## CsThS2F (P21/m)
SCAN results
remark: doubtful
hole mass (harmonic mean over directions): 2.568 m_e

## ScSeS (P21), (100) surface, 3.7 Å film
r2SCAN+D3(BJ)-ATM results
remark: doubtful: the cell's symmetry or starting geometry may have kept it from a lower structure
density of states within about 0.2 eV of the Fermi level: 0.164 states/eV per atom

## Ca$_2$SnTe$_3$(11$\bar{2}$0) surface (P$\bar{3}$m1, no. 164), t$_{film}$ = 11.1 Å
LAK results
electron affinity: 3.18 eV

## ZnBi$_2$O$_4$(010) surface (C2/m, no. 12), t$_{film}$ = 6.8 Å
BEEF-vdW results
electron affinity: 3.32 eV

## Ag4Cu3 (I4mm)
DFT (PBEsol) results
volume: 14.4 Å³/atom

## Mg$_2$Zn$_4$Se$_4$TeS (Cm, no. 8)
r2SCAN+D3(BJ) results
remark: doubtful: it includes the strain energy of another functional's geometry
formation energy: -0.99 eV/atom

## RuCo2PtAl4 (Cmmm), neutral Pt-on-Ru antisite, 32-atom cell
DFT (r2SCAN) results
density of states within about 0.4 eV of the Fermi level: 0.234 states/eV per atom
spin polarisation near the Fermi level: 42.97 %
net spin moment of the cell: 3.961 μB
largest spin moment on one atom: 0.955 μB

## TiV2Ir (Ama2), (110) surface, 9.8 Å film
MS0 results
density of states within about 0.2 eV of the Fermi level: 1.010 states/eV per atom

## Mo3S4 (R-3), Cr substituting for Mo, 1 in 12
DFT (r2SCAN) results
lattice constant a: 9.202 Å
lattice constant c: 10.90 Å
mean distance from the doped site to its 10 nearest neighbours: 2.582 Å
change in volume per atom: -1.354 %

## V$_4$AlGa (Cmmm, no. 65)
RPA@r2SCAN results
energy of mixing from V2Ga and V2Al in the I4/mmm structure: -0.621 meV/atom

## YRh$_2$GaSi(100) surface (P4/nmm, no. 129), t$_{film}$ = 6.1 Å
r2SCAN+SOC results
remark: doubtful: it includes the strain energy of another functional's geometry
surface energy: 1.61 J/m2

## HfFe$_5$B$_2$ (Immm, no. 71), substitutional Ni impurity at the Fe site ($\mathrm{Ni_{Fe}}$) (9-fold site), substituted fraction x = 1/15
DFT (LDA) results
density of states within about 0.4 eV of the Fermi level: 0.846 states/eV per atom
spin polarisation near the Fermi level: -24.10 %
net spin moment of the cell: 23.89 μB
largest spin moment on one atom: 1.836 μB

## InGa$_2$Te$_4$(101) surface (I$\bar{4}$2m, no. 121), t$_{film}$ = 10.9 Å
hybrid DFT (HSE06) results
ionization potential: 4.99 eV

## MgY2O4 (Imma)
PBE0 results
calculated widest gap near the Fermi level: 5.854 eV
calculated gap between filled and empty levels: 5.854 eV

## FeCo$_7$(11$\bar{2}$0) surface (P$\bar{6}$m2, no. 187), t$_{film}$ = 3.7 Å
PBEsol+DMFT results
largest lasting moment of a d shell in the paramagnet: 2.737 μB
largest instantaneous moment of a d shell: 2.891 μB

## MgCu$_2$SiSTe$_3$ (Cm, no. 8)
PET-OMAD-S+D3(BJ) (machine-learned potential) results
bulk modulus: 63 GPa

## BaNi$_2$Cu$_3$ (Cmcm, no. 63), substitutional Mn impurity at the Ni site ($\mathrm{Mn_{Ni}}$), substituted fraction x = 1/8
DFT (r2SCAN) results
substitution energy: -0.22 eV

## MgZn$_3$SeTe$_3$(010) surface (Cm, no. 8), t$_{film}$ = 10.7 Å
hybrid DFT (HSE06) results
calculated smallest direct gap: 2.721 eV

## NaGaAs(001) surface (C2/m, no. 12), t$_{film}$ = 7.1 Å
LAK results
remark: doubtful: it includes the strain energy of another functional's geometry
surface energy: 0.26 J/m2

## HfNiSi$_3$(100) surface (Cmmm, no. 65), t$_{film}$ = 3.9 Å
vdW-DF2 results
work function: 4.87 eV

## CdI2-type SiS$_2$, substitutional Mn impurity at the Si site ($\mathrm{Mn_{Si}}$), substituted fraction x = 1/9
r2SCAN+rVV10 results
lattice constant a: 3.286 Å
lattice constant c: 5.859 Å
mean distance from the doped site to its 6 nearest neighbours: 2.339 Å
change in volume per atom: 0.103 %

## Np$_3$Se$_4$ (I$\bar{4}$3d, no. 220), neutral missing Np atom ($\mathrm{v_{Np}}$), periodic cell with 28 atoms
DFT (PBEsol) results
mean outward shift of the defect site's first shell of neighbours: 0.043 Å
largest shift of a host atom: 0.098 Å

## ZnSiP2 (Fdd2)
M06-SX results
calculated band gap: 2.02 eV
observed: ZnSiP2 (chalcopyrite, I-42d): band gap = 2.1 eV

## Ti$_2$TaNbC$_4$ (R$\bar{3}$m, no. 166), neutral missing Ta atom ($\mathrm{v_{Ta}}$), periodic cell with 32 atoms
PBEsol+DMFT results
largest lasting moment of a d shell in the paramagnet: 0.042 μB
largest instantaneous moment of a d shell: 1.642 μB

## Pb$_3$TeO$_4$I$_2$ (Amm2, no. 38)
DFT (PBEsol) results
lowest optical phonon at the zone centre (negative if imaginary): 51.78 cm⁻¹

## InGaSSe (Pmn2$_1$, no. 31)
DFT (PBEsol) results
remark: without LO-TO splitting
highest zone-center phonon: 316 cm-1

## SrNi$_4$O$_8$ (R$\bar{3}$m, no. 166), substitutional Be impurity at the Ni site ($\mathrm{Be_{Ni}}$) (site 1 of 2), substituted fraction x = 1/8
PBEsol+DMFT results
largest lasting moment of a d shell in the paramagnet: 1.636 μB
largest instantaneous moment of a d shell: 1.741 μB

## Ti2VAu (P42/mmc), neutral Ti vacancy, 32-atom cell
DFT (r2SCAN) results
density of states within about 0.4 eV of the Fermi level: 0.899 states/eV per atom
spin polarisation near the Fermi level: 4.33 %
net spin moment of the cell: 5.669 μB
largest spin moment on one atom: 1.004 μB

## hexagonal LiO (P63/mmc), Pb substituting for Li (site 1 of 2), 1 in 36
hybrid DFT (HSE06) results
remark: doubtful: the run may have ended in a false, metastable or unconverged electronic or spin state
calculated gap between filled and empty levels: 0.000 eV

## ThOsSi$_3$ (I4mm, no. 107), substitutional Ge impurity at the Si site ($\mathrm{Ge_{Si}}$) (5-fold site), x_Ge = 16.7%
r2SCAN+SOC results
density of states within about 0.4 eV of the Fermi level: 0.331 states/eV per atom

## Y$_2$CI$_2$, substitutional Sc impurity at the Y site ($\mathrm{Sc_{Y}}$) in a sheet, substituted fraction x = 1/14
r2SCAN+D3(BJ) results
substitution energy: 0.42 eV

## HfTa$_4$Si$_3$(101) surface (I4/mcm, no. 140), t$_{film}$ = 6.8 Å
HISS results
calculated band gap: 0.00 eV